Simulation summary

Crystal	Symmetry	Functional	Bulk modulus [GPa]
V2GaSi	P63/mmc	PET-OMAD-S (machine-learned potential)	129